DFT results

* splitting of surface-bound CHCHCHC into surface-bound CCHCHC and one hydrogen adatom on the silicon/titanium-terminated (131) face of C54 TiSi2 (a-axis shortest, c-axis longest): harmonic transition-state theory on optB88-vdW//rev-vdW-DF2 (remark: the same calculation in rev-vdW-DF2 missed its lab check on barriers) log10 of the forward rate constant in s⁻¹ (200 °C) 3.1, log10 of the forward rate constant in s⁻¹ (300 °C) 4.9, log10 of the forward rate constant in s⁻¹ (400 °C) 6.1, log10 of the backward rate constant in s⁻¹ (300 °C, per site at unit coverages) 8.4
* reaction Mo(C6H6)* → Mo(cyclo[CCHCHCHCHCH])* + H* on Si-terminated tetragonal MoSi2(112) precovered with 9.7 Si per nm², 1.24 nm² cell: harmonic transition-state theory on optB88-vdW//rev-vdW-DF2 (remark: the same calculation in rev-vdW-DF2 missed its lab check on clean surfaces' barriers; the surface itself rearranges; the layer rearranges into a lower form than its reference; the layer has a lower arrangement that the search missed; the barrier may be far too high, as the path may not begin at the reactant's lowest pose; counts from the reactant's rearranged layer; the top may be too high, as its layer is in a higher form than the reactant's; the barrier may be too low, as DFT didn't follow the whole path) log10 of the forward rate constant in s⁻¹ (200 °C) -11.5, log10 of the forward rate constant in s⁻¹ (300 °C) -7.0, log10 of the forward rate constant in s⁻¹ (400 °C) -3.8, log10 of the backward rate constant in s⁻¹ (300 °C, per site at unit coverages) -5.0
* elementary step Al(Me-amd)(CH3)* → Al(CH3)* + Me-amd* on the Al/Ni-terminated NiAl (110) facet, Me-amd: N,N'-dimethylacetamidinate: harmonic transition-state theory on r2SCAN+rVV10//rev-vdW-DF2 (remark: the same calculation in rev-vdW-DF2 missed its lab check on barriers; DFT didn't follow the whole path) log10 of the forward rate constant in s⁻¹ (200 °C) 6.3, log10 of the forward rate constant in s⁻¹ (300 °C) 7.2, log10 of the forward rate constant in s⁻¹ (400 °C) 7.8, log10 of the backward rate constant in s⁻¹ (300 °C, per site at unit coverages) 10.2
* surface reaction CH3NC_ads → CH2NC_ads + H_ads on single-crystal Ir(111): harmonic transition-state theory on RPBE//rev-vdW-DF2 log10 of the forward rate constant in s⁻¹ (200 °C) -1.7, log10 of the forward rate constant in s⁻¹ (300 °C) 0.4, log10 of the forward rate constant in s⁻¹ (400 °C) 1.9, log10 of the backward rate constant in s⁻¹ (300 °C, per site at unit coverages) 4.6
* HCN* → CH* + N* on Ru(0001) already carrying 7.9 × 10¹⁴ F adatoms/cm², 1.02 nm² cell: harmonic transition-state theory on RPBE//rev-vdW-DF2 (remark: the layer rearranges into a higher form than its reference, and a lower one may exist; the barrier may be too low, as DFT didn't follow the whole path) log10 of the forward rate constant in s⁻¹ (200 °C) 3.2, log10 of the forward rate constant in s⁻¹ (300 °C) 4.8, log10 of the forward rate constant in s⁻¹ (400 °C) 6.0, log10 of the backward rate constant in s⁻¹ (300 °C, per site at unit coverages) -5.7
* the reaction CH3NHCCH2* → CH2CNHCH2* + H* on Ni(111): harmonic transition-state theory on RPBE//rev-vdW-DF2 log10 of the forward rate constant in s⁻¹ (200 °C) 3.2, log10 of the forward rate constant in s⁻¹ (300 °C) 4.9, log10 of the forward rate constant in s⁻¹ (400 °C) 6.1, log10 of the backward rate constant in s⁻¹ (300 °C, per site at unit coverages) 6.4
* Langmuir–Hinshelwood step MoO2Br2* + AlH2* → AlH2Br* + MoO2Br* on Mo(110): harmonic transition-state theory on r2SCAN+rVV10//rev-vdW-DF2 (remark: the same calculation in rev-vdW-DF2 missed its lab check on barriers; only an estimate, as no saddle converged) log10 of the forward rate constant in s⁻¹ (200 °C, per site at unit coverages) 3.4, log10 of the forward rate constant in s⁻¹ (300 °C, per site at unit coverages) 4.9, log10 of the forward rate constant in s⁻¹ (400 °C, per site at unit coverages) 6.0, log10 of the backward rate constant in s⁻¹ (300 °C, per site at unit coverages) 6.7
* surface reaction CH3C(N)CHO_ads → CH3C(CH)N_ads + O_ads on single-crystal Cu(111): harmonic transition-state theory on optB88-vdW//rev-vdW-DF2 (remark: the same calculation in rev-vdW-DF2 missed its lab check on barriers) log10 of the forward rate constant in s⁻¹ (200 °C) -8.9, log10 of the forward rate constant in s⁻¹ (300 °C) -5.1, log10 of the forward rate constant in s⁻¹ (400 °C) -2.5, log10 of the backward rate constant in s⁻¹ (300 °C, per site at unit coverages) 4.1
* Al(CH3)2BrCl* + ScBr2* → Al(CH3)BrCl* + Sc(CH3)Br2* on Al3Sc(111) (Al/Sc termination): harmonic transition-state theory on optB88-vdW//rev-vdW-DF2 (remark: the same calculation in rev-vdW-DF2 missed its lab check on barriers; the saddle is only one stage's, and another may be higher; DFT didn't follow the whole path) log10 of the forward rate constant in s⁻¹ (200 °C, per site at unit coverages) 2.8, log10 of the forward rate constant in s⁻¹ (300 °C, per site at unit coverages) 4.5, log10 of the forward rate constant in s⁻¹ (400 °C, per site at unit coverages) 5.8, log10 of the backward rate constant in s⁻¹ (300 °C, per site at unit coverages) 1.0
* elementary step cyclo[CH(SiH2)CHCHCHCH]* → cyclo[CH(SiH)CHCHCHCH]* + H* on the Co/Si-terminated CoSi2(110) surface: harmonic transition-state theory on optB88-vdW//rev-vdW-DF2 (remark: the same calculation in rev-vdW-DF2 missed its lab check on barriers; the saddle has no imaginary mode on a rigid slab) log10 of the forward rate constant in s⁻¹ (200 °C) 9.4, log10 of the forward rate constant in s⁻¹ (300 °C) 10.0, log10 of the forward rate constant in s⁻¹ (400 °C) 10.5, log10 of the backward rate constant in s⁻¹ (300 °C, per site at unit coverages) 12.5
* the reaction Mo(NH3)Br3* → Mo(HBr)(NH2)Br2* on Mo/N-terminated β-Mo2N(001): harmonic transition-state theory on r2SCAN+rVV10//rev-vdW-DF2 (remark: the same calculation in rev-vdW-DF2 missed its lab check on barriers; may include the slab's own magnetism; the barrier may be far too high, as the path may not begin at the reactant's lowest pose; only an estimate, as no saddle converged) log10 of the forward rate constant in s⁻¹ (200 °C) -4.0, log10 of the forward rate constant in s⁻¹ (300 °C) -0.8, log10 of the forward rate constant in s⁻¹ (400 °C) 1.4
* SiClN(CH3)2* → N(CH3)2* + SiCl* over Ni-terminated δ-Ni2Si (100) (b < a < c): harmonic transition-state theory on rev-vdW-DF2 (remark: this method missed its lab check on barriers) log10 of the forward rate constant in s⁻¹ (200 °C) 2.4, log10 of the forward rate constant in s⁻¹ (300 °C) 4.3, log10 of the forward rate constant in s⁻¹ (400 °C) 5.6, log10 of the backward rate constant in s⁻¹ (300 °C, per site at unit coverages) 7.2
* the reaction cyclo[CH(SiI2)CHCHCHCH]* → cyclo[CH(SiI)CHCHCHCH]* + I* on Si-terminated NiSi2(111): harmonic transition-state theory on r2SCAN+rVV10//rev-vdW-DF2 (remark: the same calculation in rev-vdW-DF2 missed its lab check on barriers) log10 of the forward rate constant in s⁻¹ (200 °C) 6.9, log10 of the forward rate constant in s⁻¹ (300 °C) 7.9, log10 of the forward rate constant in s⁻¹ (400 °C) 8.7, log10 of the backward rate constant in s⁻¹ (300 °C, per site at unit coverages) 7.2
* *AlClI → *AlCl + *I on theta-CuAl2(001) (Al-terminated): harmonic transition-state theory on optB88-vdW//rev-vdW-DF2 (remark: the same calculation in rev-vdW-DF2 missed its lab check on barriers; the saddle has no imaginary mode on a rigid slab) log10 of the forward rate constant in s⁻¹ (200 °C) 9.0, log10 of the forward rate constant in s⁻¹ (300 °C) 9.6, log10 of the forward rate constant in s⁻¹ (400 °C) 10.0, log10 of the backward rate constant in s⁻¹ (300 °C, per site at unit coverages) 12.1
* bond scission of adsorbed CH3CH that gives CH3* and CH* on the Al-terminated (110) surface of Al3Ta: harmonic transition-state theory on r2SCAN+rVV10//rev-vdW-DF2 (remark: the same calculation in rev-vdW-DF2 missed its lab check on barriers) log10 of the forward rate constant in s⁻¹ (200 °C) -1.5, log10 of the forward rate constant in s⁻¹ (300 °C) 1.1, log10 of the forward rate constant in s⁻¹ (400 °C) 2.9, log10 of the backward rate constant in s⁻¹ (300 °C, per site at unit coverages) 1.5
* reaction Mo((CH3)3CN)2* → Mo((CH3)3CN)* + (CH3)3CN* on Si-terminated Mo3Si(110): harmonic transition-state theory on rev-vdW-DF2 (remark: this method missed its lab check on barriers) log10 of the forward rate constant in s⁻¹ (200 °C) -0.3, log10 of the forward rate constant in s⁻¹ (300 °C) 1.9, log10 of the forward rate constant in s⁻¹ (400 °C) 3.4, log10 of the backward rate constant in s⁻¹ (300 °C, per site at unit coverages) 4.4
* SiIOH_ads → SiOH_ads + I_ads on silicon-terminated tetragonal WSi2(112): harmonic transition-state theory on RPBE//rev-vdW-DF2 log10 of the forward rate constant in s⁻¹ (200 °C) 11.2, log10 of the forward rate constant in s⁻¹ (300 °C) 11.5, log10 of the forward rate constant in s⁻¹ (400 °C) 11.6
* surface reaction Co(C2H5)Cl_ads → Co(C2H4)Cl_ads + H_ads on single-crystal Co(0001): harmonic transition-state theory on optB88-vdW//rev-vdW-DF2 (remark: the same calculation in rev-vdW-DF2 missed its lab check on barriers) log10 of the forward rate constant in s⁻¹ (200 °C) 6.2, log10 of the forward rate constant in s⁻¹ (300 °C) 7.3, log10 of the forward rate constant in s⁻¹ (400 °C) 8.0, log10 of the backward rate constant in s⁻¹ (300 °C, per site at unit coverages) 4.4
* elementary step RhCl(PF3)* → RhCl* + PF3* on Si-terminated RhSi(011) in the MnP structure (b < a < c setting): harmonic transition-state theory on RPBE//rev-vdW-DF2 (remark: a much lower path may exist) log10 of the forward rate constant in s⁻¹ (200 °C) -2.5, log10 of the forward rate constant in s⁻¹ (300 °C) 0.1, log10 of the forward rate constant in s⁻¹ (400 °C) 1.9, log10 of the backward rate constant in s⁻¹ (300 °C, per site at unit coverages) 4.2
* CH2NH* → CHNH* + H* on Ni/Si-terminated NiSi(111): harmonic transition-state theory on optB88-vdW//rev-vdW-DF2 (remark: the same calculation in rev-vdW-DF2 missed its lab check on barriers) log10 of the forward rate constant in s⁻¹ (200 °C) 5.7, log10 of the forward rate constant in s⁻¹ (300 °C) 7.0, log10 of the forward rate constant in s⁻¹ (400 °C) 8.0, log10 of the backward rate constant in s⁻¹ (300 °C, per site at unit coverages) 7.1, log10 of the reaction probability per collision from the gas (300 °C) 0.0
* the reaction Rh(CH2CHCH2)(CO)2* → Rh(CH2CHCH)(CO)2* + H* on Rh(211): harmonic transition-state theory on r2SCAN+rVV10//rev-vdW-DF2 (remark: the same calculation in rev-vdW-DF2 missed its lab check on barriers; the slab's lower magnetic state isn't used) log10 of the forward rate constant in s⁻¹ (200 °C) 9.4, log10 of the forward rate constant in s⁻¹ (300 °C) 10.0, log10 of the forward rate constant in s⁻¹ (400 °C) 10.4, log10 of the backward rate constant in s⁻¹ (300 °C, per site at unit coverages) 8.1, log10 of the reaction probability per collision from the gas (300 °C) 0.0
* reaction cyclo[CCHCHCHCH]* → CHCHCHCHC* on Ru/Si-terminated CsCl-type RuSi(110): harmonic transition-state theory on optB88-vdW//rev-vdW-DF2 (remark: the same calculation in rev-vdW-DF2 missed its lab check on barriers) log10 of the forward rate constant in s⁻¹ (200 °C) -0.9, log10 of the forward rate constant in s⁻¹ (300 °C) 1.6, log10 of the forward rate constant in s⁻¹ (400 °C) 3.3
* acetylacetonate release SiCl2OC(CH3)(CHC(CH3)(O))* → acac* + SiCl2* on mixed Co/Si-terminated CoSi(100), acac: acetylacetonate: harmonic transition-state theory on RPBE//rev-vdW-DF2 log10 of the forward rate constant in s⁻¹ (200 °C) 5.8, log10 of the forward rate constant in s⁻¹ (300 °C) 7.1, log10 of the forward rate constant in s⁻¹ (400 °C) 8.0, log10 of the backward rate constant in s⁻¹ (300 °C, per site at unit coverages) 12.3
* SiHF2_ads → SiF2_ads + H_ads on silicon-terminated NbSi2(10-12): harmonic transition-state theory on rev-vdW-DF2 (remark: this method missed its lab check on barriers) log10 of the forward rate constant in s⁻¹ (200 °C) 10.5, log10 of the forward rate constant in s⁻¹ (300 °C) 11.0, log10 of the forward rate constant in s⁻¹ (400 °C) 11.3, log10 of the backward rate constant in s⁻¹ (300 °C, per site at unit coverages) 8.7